Computed values

Compound & Space group & Functional & Difference between the lowest direct and fundamental band gaps (E_dir − Eg) in DD-r2SCANH [eV] \\
\hline
BaVN2 & Cmce & DD-r2SCANH with spin-orbit coupling & 0.17 \\